ScCu2InO4 [P-3m1], N atom occupying an O lattice site (site 2 of 2), 25% N-doped by HSEsol => computed gap between filled and empty levels 0.000 eV
ZrSnS2Se2 [P3m1], Nb atom occupying a Sn lattice site, substitution level 1/4 by PBE+D3(BJ) => computed gap between filled and empty levels 0.000 eV